DFT results

Formula & Space group & System & Theory & Remark & Result \\
\hline
baddeleyite (zirconia) & - & pair made of an oxygen interstitial and a substitutional niobium impurity at the zirconium site, charge 0, spin 1/2, about C1 symmetry, nucleus: Zr with 8 O at 2.05 to 2.38 Å, 2.19 Å from the atom with the most spin & DD-PBE0 on HSE06 geometries & this charge is never the stable one & e²qQ/h (⁹¹Zr) 21.7 MHz; spin density integrated over the atom's Voronoi cell -0.014 electrons \\
HfZrO4 & Pc & Cr on Hf's site, polar orthorhombic phase, Hf and Zr in alternate (001) planes, charge 0, spin 1, about C1 symmetry, nucleus: Zr with 7 O at 2.04 to 2.33 Å, 3.34 Å from the atom with the most spin & HSE06 & not checked against measurements & e²qQ/h (⁹¹Zr) 22.0 MHz; nuclear quadrupole coupling asymmetry η 0.82 \\
alpha-Al2O3 & R-3c & Cl on O's site next to Zr on Al's site, charge +1, spin 1/2, about C1 symmetry, nucleus: Zr with 5 O at 2.01 to 2.27 Å and 1 Cl at 2.39 Å, part of the defect and with the most spin & PBEsol on HSE06 geometries & not checked against measurements & e²qQ/h (⁹¹Zr) -72.2 MHz \\
monoclinic HfO2 & P21/c & S on O's site next to Zr on Hf's site, charge -1, spin 1/2, on the O site with 3 Hf at a mean 2.08 Å, about C1 symmetry, nucleus: Zr with 6 O at 2.18 to 2.28 Å and 1 S at 2.40 Å, part of the defect and with the most spin & DD-PBE0 on HSE06 geometries & not checked against measurements & e²qQ/h (⁹¹Zr) 26.7 MHz \\
w-aluminum nitride & - & pair made of a substitutional zirconium impurity at the aluminum site and a substitutional sulfur impurity at the nitrogen site, charge -1, spin 1/2, about C1 symmetry, nucleus: Zr with 4 N at 2.13 to 2.50 Å and 1 S at 2.42 Å, part of the defect and with the most spin & HSE06 & not checked against measurements; the ground state is unsure & e²qQ/h (⁹¹Zr) 5.60 MHz; nuclear quadrupole coupling asymmetry η 0.56 \\
A-type lanthanum oxide & - & pair made of a substitutional zirconium impurity at the lanthanum site and a substitutional silicon impurity at the lanthanum site, charge +1, spin 1/2, about Cs symmetry, nucleus: Zr with 5 O at 2.04 to 2.45 Å and 1 Si at 3.09 Å, part of the defect and with the most spin & r2SCAN on HSE06 geometries & not checked against measurements; this charge is never the stable one & e²qQ/h (⁹¹Zr) -74.2 MHz \\
zircon (ZrSiO$_4$) & - & pair made of a substitutional phosphorus impurity at the silicon site and a substitutional fluorine impurity at the oxygen site, charge -1, spin 1/2, about C1 symmetry, nucleus: Zr with 1 F at 2.10 Å and 7 O at 2.17 to 2.33 Å, 3.47 Å from the atom with the most spin & DD-PBE0 on HSE06 geometries & not checked against measurements; this charge is never the stable one & e²qQ/h (⁹¹Zr) -33.2 MHz \\